Computed values

Calculations on the (100) surface of PdAuSn6Sb2 in C2 (17.4 Å film) with r2SCAN+SOC (remark: doubtful: it includes the strain energy of another functional's geometry) yield a surface energy σ of 0.34 J m⁻².
Calculations on the rhombohedral CsBrF6 (11-20) surface in R-3m (14.4-Å-thick slab) with PBEsol+D3 (remark: doubtful: it includes the strain energy of another functional's geometry) yield a surface energy σ of 0.24 J m⁻².
With HSE, we obtain for the (10-10) face of trigonal SrCa2O3 (strontium calcium oxide) in P-3m1 (9.0-Å-thick slab) a surface energy σ of 1.94 J m⁻².
With HSE, we obtain for the trigonal Ni-Ag-Cu-Al compound NiAgCu2Al6 (11-20) surface in P3m1 (4.1-Å-thick slab) (remark: doubtful: it includes the strain energy of another functional's geometry) a surface energy σ of 1.13 J m⁻².
With r²SCAN, we obtain for the tetragonal Ti-Ag compound Ti2Ag (100) surface in I4/mmm (4.4-Å-thick slab) a surface energy σ of 1.98 J m⁻².
With r²SCAN, we obtain for the (010) surface of InAl2P3 in Cc (5.9 Å film) a surface energy σ of 0.95 J m⁻².
With r²SCAN, we obtain for the (001) surface of MgCd4O5 in I4/mmm (11.5 Å film) a surface energy σ of 0.70 J m⁻².
With GGA-PBEsol, we obtain for the (0001) surface of Pt2ZnGe2 in P-3m1 (10.3 Å film) a surface energy σ of 0.62 J m⁻².
Calculations on the trigonal Nb-V compound NbV5 (10-10) surface in P-3m1 (11.1-Å-thick slab) with AM05 (remark: doubtful: it includes the strain energy of another functional's geometry) yield a surface energy σ of 3.03 J m⁻².
With HSE, we obtain for the hexagonal Ag-Pd-Sn compound Ag2PdSn (11-20) surface in P-6m2 (6.0-Å-thick slab) (remark: doubtful: it includes the strain energy of another functional's geometry) a surface energy σ of 0.59 J m⁻².
With PET-OMat-S (machine-learned potential), we obtain for the (010) surface of Au6CuAl2 in Fmmm (11.2 Å film) a surface energy σ of 0.66 J m⁻².
With PET-MAD-S 1.6 (machine-learned potential), we obtain for the trigonal Sr2TeBr2 (11-20) surface in P-3m1 (9.5-Å-thick slab) a surface energy σ of 0.47 J m⁻².
With PET-OMAD-S (machine-learned potential), we obtain for the tetragonal Ti-Rh-Al compound Ti4Rh5Al (110) surface in P4/mmm (6.2-Å-thick slab) a surface energy σ of 2.02 J m⁻².
With r²SCAN, we obtain for the (100) surface of InGa3Al2N6 in C2 (14.4 Å film) a surface energy σ of 2.14 J m⁻².
With HSE, we obtain for the rhombohedral Pt-Ag-Bi compound PtAgBi6 (11-20) surface in R-3 (10.5-Å-thick slab) (remark: doubtful: it includes the strain energy of another functional's geometry) a surface energy σ of 0.43 J m⁻².
Calculations on the (110) face of tetragonal ZrTiO4 (zirconium titanium oxide) in I4_1md (4.7-Å-thick slab) with GGA-PBEsol yield a surface energy σ of 0.90 J m⁻².
Calculations on the (110) surface of RuCuAl3 in I4mm (6.6 Å film) with LDA (remark: doubtful: it includes the strain energy of another functional's geometry) yield a surface energy σ of 1.69 J m⁻².
With r²SCAN, we obtain for the orthorhombic AgAsS (001) surface in Pnma (5.9-Å-thick slab) a surface energy σ of 0.73 J m⁻².
Calculations on the (110) surface of Ba2Bi2S5 in C2/m (9.7 Å film) with r²SCAN yield a surface energy σ of 0.37 J m⁻².
With r²SCAN, we obtain for the tetragonal Co-Ga-Al compound Co4Ga3Al (110) surface in P4/mmm (4.0-Å-thick slab) (remark: doubtful) a surface energy σ of 1.62 J m⁻².
Calculations on the (110) surface of Ir7Rh3 in C2/m (11.0 Å film) with optB86b-vdW (remark: doubtful: it includes the strain energy of another functional's geometry) yield a surface energy σ of 3.32 J m⁻².
With GGA-PBEsol, we obtain for the rhombohedral Ag-Cu compound Ag2Cu3 (0001) surface in R-3m (10.7-Å-thick slab) a surface energy σ of 0.93 J m⁻².
Calculations on the orthorhombic NiSi2P3 (100) surface in Imm2 (3.5-Å-thick slab) with MACE-MPA-0 (machine-learned potential) yield a surface energy σ of 0.62 J m⁻².
With GGA-PBEsol, we obtain for the hexagonal Hf-Au-Al compound HfAuAl (10-10) surface in P-62m (11.7-Å-thick slab) a surface energy σ of 2.12 J m⁻².